Computed values

free-standing (010) slab of monoclinic (P21/c) ZrO2 with 2 cation layers, pristine surface by r²SCAN+rVV10 (remark: not checked against measurements; it may have no barrier to the lower form; only metastable) => mean d(M–O_2c) on the higher-E_vac face 2.03 Å, average Bader charge of 2-fold cation-coordinated oxygen at the higher-vacuum-level surface -1.27 e, mean d(M–O_3c) on the higher-E_vac face 2.17 Å, average Bader charge of 3-fold cation-coordinated oxygen at the higher-vacuum-level surface -1.34 e
isolated slab with 6 metal-atom layers built from bulk ferroelectric Pca21 HfO2 in the (001) orientation, polar c axis, +3% in-plane biaxial strain, 1 OH⁻ on the P+ face and 1 H⁺ on the P− face per 28 Å² by r²SCAN+rVV10 (remark: not checked against measurements) => ⟨M–O⟩ bond length of 2-coordinated O at the negative polar (P⁻) termination 2.01 Å, average Bader charge of O bonded to 2 cations at the negative polar face -1.24 e, ⟨M–O⟩ bond length of 3-coordinated O at the negative polar (P⁻) termination 2.19 Å, average Bader charge of O bonded to 3 cations at the negative polar face -1.35 e, ⟨M–O⟩ bond length of 4-coordinated O at the negative polar (P⁻) termination 2.19 Å, average Bader charge of O bonded to 4 cations at the negative polar face -1.32 e
a free-standing (001) film of 6 cation layers cut from polar orthorhombic (Pca21) Hf0.5Zr0.5O2, polar axis c, Hf and Zr in alternate planes, 1×2 cell, with 2 × (OH⁻ added on the positive face and H⁺ added on the negative face) per 53 Å² cell by r²SCAN+rVV10 (remark: not checked against measurements) => average M–O_2c bond length on the positive polar face 1.99 Å, average Bader charge of 2-fold coordinated O on the positive polar surface -1.29 e, average M–O_3c bond length on the positive polar face 2.18 Å, average Bader charge of 3-fold coordinated O on the positive polar surface -1.28 e, average M–O_4c bond length on the positive polar face 2.23 Å, average Bader charge of 4-fold coordinated O on the positive polar surface -1.38 e
anatase TiO2 (110) (bulk I41/amd, free-standing slab, 6 cation layers), pristine surface by r²SCAN+rVV10 (remark: not checked against measurements) => mean cation–O bond length for 2-coordinate O at the surface 1.84 Å, average Bader charge of 2-fold coordinated surface O -1.08 e, mean cation–O bond length for 3-coordinate O at the surface 1.96 Å, average Bader charge of 3-fold coordinated surface O -1.17 e